* NpIr$_{2}$Ge$_{2}$ [No. 129]: DFT-r2SCAN site magnetic moment (max.) 3.70 μ_B, saturation magnetic polarisation J$_{s}$ 0.00 T, abs(P(E$_{F}$)) 0.0 %, energy of the lowest non-ferromagnetic order relative to the ferromagnetic state -7 meV per magnetic atom
* La$_{2}$Cr$_{2}$O$_{3}$S$_{2}$ [No. 139]: DFT-r2SCAN maximum spin polarization of the current over all directions 2 %, max. AM spin splitting 0.45 eV, mean altermagnetic band splitting 0.094 eV, energy gain of the most stable altermagnetic configuration over the lowest non-altermagnetic one -0.1 meV per magnetic atom
* MgH$_{2}$F$_{4}$ [No. 14]: r2SCAN+rVV10 calculated bandgap 8.51 eV
* Mg2Cd3Pb4 [I4/mmm]: DFT-r2SCAN density 8.71 g cm⁻³, cohesion energy 2.00 eV per atom, density of states at the Fermi energy 0.43 per eV per atom
* HfCoSn [No. 216]: DFT-r2SCAN volume 18.9 Å³/atom
* OsO$_{3}$F$_{2}$ [No. 46]: DFT-HSE06 calculated bandgap 3.65 eV
* NaNi2AlO6 [Cm], no spin: r2SCAN+rVV10 G-modulus 50 GPa, tensile modulus 127 GPa
* KIrP$_{2}$ [No. 122]: DFT-r2SCAN heat of formation -0.34 eV per atom